Q: What does r2SCAN+rVV10 give for the band of the antisymmetric Hf-O stretch of OH bonded to two Hf (mixed with the bend of OH bonded to two Hf; the higher in wavenumber of 2 such; one mode per cell) at the reacting site before the step O-HfCl3* + H2O → O-HfCl2(OH)* + HCl (earlier: HfCl4 binds at O-H and loses Cl as HCl) on amorphous HfO2 with 6.7 OH per nm² (1.2 nm² cell) (remark: not checked against measurements; one small patch, and a learned potential made the glass; less sure, as it couples to atoms that were held)?
A: The infrared intensity (per cell, field normal to the surface) is 25 km/mol.

Q: What does HSE06-D3(BJ)//r2SCAN+rVV10 with a ωB97M-V cluster correction give for the reaction O-Ta(NMe2)4* → O-TaH(NMe2)3* + MeN=CH2 (β-hydride elimination; following O-H* + Ta(NMe2)5 → O-Ta(NMe2)4* + HNMe2; the grafted Ta is bonded to one O of the surface) on α-cristobalite SiO2(101) with 4.9 single silanols per nm² (1.63 nm² cell) (remark: not checked against measurements)?
A: The reaction energy (to the separated products) is 2.13 eV, the reaction energy (to the adsorbed products, before desorption) is 1.61 eV and the desorption energy of the gaseous product is 0.52 eV.

Q: What does hybrid DFT (HSE06) give for N at the O position adjacent to Ta at the Sn position in cassiterite (SnO2) (most stable configuration of each charge state) (remark: the pair may not be bound; the supercell may bias an open shell's anisotropy; not checked against measurements)?
A: The slope of the formation energy with tensile biaxial strain in the (001) plane (charge +1, Fermi level at the valence band top) is -44 meV/% and the slope of the formation energy with tensile strain under uniaxial stress along [100] (charge +1, Fermi level at the valence band top) is -9 meV/%.

Q: What does RPBE//r2SCAN+rVV10 give for the reaction Al(CH3)2* + H* → AlCH3* + CH4(g) (elimination from an adsorbed fragment; the group's CH3 leaves with the other site's H) at two bonded surface atoms (Al-H and N-Al(CH3)2) on otherwise clean AlN(10-10) (1.23 nm² supercell) (remark: not checked against measurements; a higher saddle may lie on the way; the forward barrier counts from a state in which a bond has already changed; the saddle covers only a later part of the step; the surface rearranged as it relaxed)?
A: The activation barrier (from the start of the path) is 2.09 eV.